DFT results

1. a-MoO3 with 4.1 OH/nm² (Mo native oxide model), tetrakis(dimethylamido)hafnium adsorbed on a full inhibitor layer of ethanol (bound by EtOH + OH* → C2H5O* + H2O; 3.4 per nm²), less one molecule per cell,, cell footprint 1.46 nm², gas pressure set to 10 Pa: transition-state theory on optB88-vdW//r2SCAN+rVV10 (remark: not checked against measurements; a structure isn't fully relaxed; one patch of a glass that a learned potential made; with estimated vibrations) log10 θeq of the intact molecule at 250 °C, neglecting reactions 0.0
2. alpha-quartz SiO2 (No. 154), Sn substitutional on Si complexed with an O vacancy, spin-polarized, total moment 1 μB at charge state +1 and 0 μB at charge state 0: HISS (remark: one charge is never the lowest (negative U); one vibration describes it poorly; such values missed their lab check) SHR in charge state +1, from the geometry of charge state 0 39, effective vibrational quantum ħΩ at charge +1 along the generalized coordinate Q between charge states +1 and 0 55 meV, SHR in charge state 0, from the geometry of charge state +1 60, effective vibrational quantum ħΩ at charge 0 along the generalized coordinate Q between charge states +1 and 0 40 meV, 0 K emission peak width (FWHM) for capture of a CBM electron by the +1 charge state 0.48 eV
3. reaction Cu(cod)* + O* → Cu(cyclo[CH2CH2CHCHCH2CHCHCH])* + OH* on Cu(111), cod: 1,5-cyclooctadiene: optB88-vdW//rev-vdW-DF2 (remark: this method puts whole depositions too far uphill) ΔE_rxn (species adsorbed separately) 0.33 eV
4. elementary step Al(CH3)2Cl* + ScI3* → Al(CH3)2ClI* + ScI2* on Al/Sc-terminated Al3Sc(111): optB88-vdW//rev-vdW-DF2 (remark: the same calculation in rev-vdW-DF2 missed its lab check; only an estimate, as no saddle converged) activation barrier with respect to the separately adsorbed reactants 1.38 eV
5. monoclinic HfO2 (No. 14), Sn substitutional on Hf, spin-polarized, total moment 1 μB at charge state -1 and 0 μB at charge state -2: DD-r2SCAN (remark: one charge is never the lowest (negative U); the host also self-traps holes; such values missed their lab check) Eem for hole capture at q = -2 (vertical, if radiative) 3.65 eV, E_abs for hole photoemission to the valence band from q = -1 (vertical) 6.06 eV
6. SiC (No. 186), interstitial helium at a (0001) stacking fault, (4,1) in Zhdanov notation,, 4H, Zhdanov sequence towards the Si face, q = 0: r2SCAN (VASP) net Bader charge on He at the most stable site in or next to the fault -0.1 e, closest helium–silicon contact at the energetically preferred site in or adjoining the fault 2.010 angstrom, helium Bader net charge away from the fault (bulk-like site) -0.1 e, d_min(He–Si) far from the fault 2.010 angstrom, V_rel (far from the fault) 3.4 Å3
7. amorphous In-Ga-Zn-O (In:Ga:Zn = 4:1:1), O atom (bonded to 3 In and 1 Zn at 2.01 to 2.23 Å), no defects, quench #3: HSE06 on r2SCAN geometries (remark: such values missed their lab check; a learned potential made the glass) ¹⁷O quadrupole coupling constant (C_Q) 3.61 MHz
8. exit-channel complex of the gas-phase SnCl4 + AlH(CH3)2 → SnHCl3 + Al(CH3)2Cl ligand exchange, singlet state: ωB97M-V//ωB97X-D3(BJ) (remark: not checked against measurements) ΔH(298 K) relative to separated reactants -150.6 kJ/mol
9. a-Si3N4 with NH2 and NH surface densities of 4.3 and 4.3 nm⁻², band of the N-H stretch of weakly hydrogen-bonded NH bonded to two Si (one mode per cell), simulation cell of 1.2 nm²: r2SCAN+rVV10 (remark: such values missed their lab check in r2SCAN+rVV10; one small patch, and a learned potential made the glass; rough for a hydrogen-bonded group) anharmonic frequency (Morse estimate) 3290 cm^-1
10. CH3CH2CH2 on Si-terminated CoSi2(111): rev-vdW-DF2 q_ads (Bader) -0.57 e, change in work function due to adsorption of one adsorbate per 1.12 nm² -0.30 eV, highest harmonic wavenumber of the adsorbate 3006 cm^-1
11. alpha-Al2O3 (R-3c), interstitial O next to interstitial O, charge +1, spin 1/2, about C1 symmetry, nucleus: O with 1 O at 1.39 Å and 2 Al at 1.80 to 1.83 Å, part of the defect, 2.14 Å from the atom with the most spin: HSE06 isotropic ¹⁷O hyperfine constant A_iso -1.84 MHz, anisotropic part b of the ¹⁷O hyperfine interaction (A∥ = a_iso + 2b) -9.73 MHz, ¹⁷O quadrupolar coupling constant CQ -17.0 MHz, EFG asymmetry (Vxx − Vyy)/Vzz 0.26, Voronoi spin population of the atom 0.053 electrons, site-projected net spin of s character (PAW sphere) 0.001 electrons
12. anatase-type TiO2 containing 1 titanium vacancy and 4 O-site F for every 16 formula units, lowest-energy arrangement identified, zero stress, space group C2, ideal anatase setting with a ≤ b, monodomain, clamped (constant-strain) response at 0 K: r2SCAN+rVV10 with PBEsol's Born charges and ε∞ (remark: this method missed its lab check) b-axis large-signal dielectric constant κ for a ±1 MV/cm field swing 55.5, b-axis induced polarization at E = 1 MV/cm (stiffer bias polarity) 4.70 μC/cm², stored energy density at 1 MV/cm along the b axis for the stiffer field polarity 2.32 J/cm³, electric-field-induced polarisation under 1 MV/cm in the more polarisable sense of the b axis 4.94 μC/cm², energy-storage density W at E = 1 MV/cm (E ∥ b, softer polarity) 2.47 J/cm³